DFT results

We ran r2SCAN on BiBaNa (P-62m) (+0.75% biaxial strain in the (0001) plane) and found that its calculated VBM–CBM gap is 0.83 eV.
We ran PBEsol on an isolated sheet of MoWSe4 (+1% biaxial strain in its plane) and found that its calculated VBM–CBM gap is 1.49 eV.
When Ti3PbSr2O9 (P4/mmm) (at 16 GPa) is calculated with HSE06, the calculated VBM–CBM gap is 3.15 eV.
When rutile NbO2 (P42/mnm) is calculated with optB88-vdW, the calculated VBM–CBM gap is 0.00 eV. In experiments on NbO2 (I41/a), the band gap is 0.88 eV.
When A-La2O3 is calculated with HSE06@PBE, the calculated VBM–CBM gap is 5.79 eV. Experimentally, it has a band gap of 6.0 eV (approximate).
We ran PBEsol on KI (Fm-3m) and found that its calculated VBM–CBM gap is 3.86 eV. Experimentally, KI (Fm-3m) has a band gap of 6.3 eV (rocksalt, 80 K, direct, Γ15(3/2)-Γ1 interband threshold, optical absorption).
We ran PBEsol on NbTa3O10 (Amm2) and found that its calculated VBM–CBM gap is 2.71 eV.
We ran r2SCAN on Sc5BN6 (P3m1) and found that its calculated VBM–CBM gap is 1.72 eV.
When CuPt-ordered GaInP2 is calculated with AM05, the calculated VBM–CBM gap is 0.69 eV. When GaInP2 (R3m) is measured, the band gap is 1.8 eV (CuPt-ordered, 298 K, approximate, spontaneously ordered sample).
We ran PBEsol on NiAgIr6 (P-6m2) and found that its calculated VBM–CBM gap is 0.00 eV.
We ran LDA on ZnMg3N (Pm-3m) and found that its calculated VBM–CBM gap is 0.00 eV.
We ran r2SCAN0 on Bi2LaLi3 (P-3m1) (+1% biaxial strain in the (0001) plane) and found that its calculated VBM–CBM gap is 1.06 eV.
We ran B3LYP on PbCdSTe (Pmmn) and found that its calculated VBM–CBM gap is 0.94 eV.
When Ir6TaGeSi (P-6) is calculated with PBEsol, the calculated VBM–CBM gap is 0.00 eV.
When BiHfSrLiO6 (F-43m) is calculated with PBE0, the calculated VBM–CBM gap is 4.04 eV.
When an isolated sheet of MgP2SnS6 (+0.8% biaxial strain in its plane) is calculated with HSE06@PBE, the calculated VBM–CBM gap is 2.65 eV.